Calculated properties

- 51R-silicon carbide (space group R3m, rhombohedral), (01-12) facet, a half-occupied layer of Si2C2 termination above SiC (out of Si3C3), Si4C4 (out of Si5C5), Si3C2 (out of Si3C3) and Si2C2: r2SCAN meta-GGA work function 4.80 eV [lab value: SiC (phase not stated): work function = 3.5 eV (effective Richardson value, thermionic emission)]
- strontium metavanadate (SrV2O6) (space group Pnma, orthorhombic), (001) facet, O termination above O and VO: r2SCAN meta-GGA surface energy 0.54 J/m²
- wurtzite GaN (space group P63mc), C on N's site next to Ca on Ga's site: HSE06 hybrid DFT (remark: C_N–Ca_Ga(+4) may not be converged; shallow levels aren't counted) highest stable charge 4 e
- In0.233Y0.767Te (space group Fm-3m), random alloy: r²SCAN+rVV10 volume 30.3 Å³ per atom
- Cu2Se3Si (space group Cc, monoclinic), Se_{i}, Δμ at the growth limit of lowest defect ΔH_f: r²SCAN with HSE06 band edges (remark: further charges may be stable) formation energy with Fermi level at valence band top (charge 0) 2.66 eV, formation energy with Fermi level at valence band top (charge -2) 5.06 eV
- Ba2HfTiO6 (space group P4mm), Nb on Ti's site: r²SCAN with HSE06 band edges (remark: further charges may be stable) emission width at 300 K (hole capture at charge 0) 0.62 eV
- monoclinic zirconium dioxide, (Si_{Zr} + Ti_{Zr}) complex: HSE06 hybrid DFT (remark: some electrons of Si_Zr–Ti_Zr(-2) may be the host's own; some electrons of Si_Zr–Ti_Zr(-3) may be the host's own) transition level above valence band (-2/-3) 5.06 eV, transition level below conduction band (-2/-3) 0.15 eV
- F6GaK2Li (space group Fm-3m, cubic), Li_{K}, Δμ at the growth limit of lowest defect ΔH_f: r²SCAN with HSE06 band edges formation energy with Fermi level at valence band top (charge +1) -1.04 eV, formation energy with Fermi level at valence band top (charge 0) 0.71 eV, formation energy with Fermi level at valence band top (charge -1) 9.24 eV, formation energy with Fermi level at valence band top (charge -2) 16.78 eV
- rhenium oxytetrafluoride (ReOF4) (space group C2/c, monoclinic), (20-1) facet, F termination above OF: r²SCAN+rVV10 moment within spheres of topmost atoms (Re) 0.34 μB
- BiScO3 (space group C2/c), neutral Bi vacancy, Bi-rich: r2SCAN meta-GGA unrelaxed formation energy 7.95 eV, change of net moment 1 μB
- MoPt2-type Ni2V, (001) facet, Ni termination above V: r2SCAN meta-GGA outer atoms move out from slab middle (Ni) -0.06 Å
- β-silicon nitride, O_{N}, position 2c, fractional coordinates 1/3, 2/3, 0.25, growth conditions minimizing the defect's E_f: r²SCAN with HSE06 band edges formation energy with Fermi level in mid gap 1.37 eV
- B20 GeRu (space group P213, cubic), (100) facet, Ru termination above Ge: r2SCAN meta-GGA surface energy 1.78 J/m²
- forsterite (Mg2SiO4) (space group Pnma), O vacancy, site 8d at 0.16 0.53 0.28: r²SCAN with HSE06 band edges (remark: further charges may be stable) unpaired electrons (charge +2) 0.00, unpaired electrons (charge +1) 1, unpaired electrons (charge 0) 0.00
- MoO6Sr4 (space group C2/c, monoclinic), (001) facet, O termination above 2 Sr, from the bulk band edges: r²SCAN+U ionization potential 2.19 eV
- ClInS4Sb2 (space group C2/m, monoclinic), (20-1) facet, a half-occupied layer of S termination above Sb2Cl, from the bulk band edges: r²SCAN+rVV10 ionization potential 5.86 eV
- Ba2O5W (space group Pnma, orthorhombic), (101) facet, 2 O termination above Ba: r2SCAN meta-GGA surface energy 0.52 J/m²
- AuF5Pb (space group C2/c, monoclinic): r²SCAN+rVV10 volume 16.6 Å³ per atom
- hexagonal lanthana (space group P-3m1, trigonal), (Al_{La} + Zr_{La}) complex: HSE06 hybrid DFT (remark: the host may rearrange around Al_La–Zr_La(+2)) net spin moment (charge +2) 1 μB
- BiGaAl2Se6 (space group C2/c): r²SCAN+rVV10 exfoliation energy 14.0 meV/Å², exfoliation energy 63 meV/atom, layer ionisation energy 5.93 eV
- BCoF5 (space group C2/c, monoclinic), (100) facet, F termination above F and CoBF: r²SCAN+U moment within spheres of topmost atoms (Co) 2.57 μB
- scandium(III) telluride (Sc2Te3) (space group Fddd, orthorhombic), Fe_{Sc}, 16g site at (0.12, 0.12, 0.04): r²SCAN+rVV10 with HSE06 band edges zero phonon line (electron capture at charge 0) 0.43 eV, relaxation energy (electron capture at charge 0) 0.19 eV, mean phonon energy (electron capture at charge 0) 20 meV, lower bound on the Huang Rhys factor (electron capture at charge 0) 9.5, classical barrier to nonradiative capture (electron capture at charge 0) 0.08 eV, emission peak if radiative (electron capture at charge 0) 0.24 eV
- monoclinic hafnia, (In_{Hf} + S_{O}) complex: HSE06 hybrid DFT (remark: a level of In_Hf–S_O may be missing) binding energy (positive if they attract) (Fermi level at mid-gap) 0.69 eV, binding energy (positive if they attract) (Fermi level at the conduction band's bottom) 0.57 eV, binding energy (positive if they attract) (between neutral defects) 1.77 eV
- Al6Fe (space group Cmcm, orthorhombic): r2SCAN meta-GGA volume 14.7 Å³ per atom